Computed values

Within r2SCAN0, HfZrTi2O8 (space group P2) (remark: doubtful: it includes the strain energy of another functional's geometry) is found to have a mixing energy relative to ZrTiO4 and HfTiO4 in the P2/c structure of 2.860 meV atom⁻¹.